α-cristobalite SiO<sub>2</sub>(101) surface with 4.9 single silanol groups per nm², band of the C-C stretch of CH3 bonded to C (mixed with the skeletal bend at C bonded to three C and Hf; one mode per cell) at the reacting site after the step O-H* + Hf(MeCp)2Me(OMe) → O-Hf(MeCp)2(OMe)* + CH4, 1.6 nm² cell | r2SCAN+rVV10 (remark: the product may have lower forms) | mean length of the stretching bonds: 1.491 Å | Cartesian force constant between the bond's two atoms (along the bond): 22.3 eV/Å² | share of the named motion in the band: 34 %